Calculated properties

Compound & System & Functional & Remark & Core-level C 1s binding-energy shift (relative to C bonded to 2 H, C and Si in gaseous Si(nPr)(OMe)3) [eV] \\
\hline
am-SiO$_2$ with a surface OH concentration of 4.1 per nm² & C atom (in C4H11O2Si; bonded to 2 H, C and Si) of the adsorbed product of the step O-Si(nPr)(OMe)2* + H2O → O-Si(nPr)(OH)(OMe)* + MeOH (earlier: Si(nPr)(OMe)3 binds at O-H and loses OMe as MeOH), coverage 0.69 per nm² & HSE06 ΔSCF on r²SCAN+rVV10 geometries & not checked against measurements; one small patch, and a learned potential made the glass; the surface is metastable, as it has a lower form; the product may have lower forms & -0.14 \\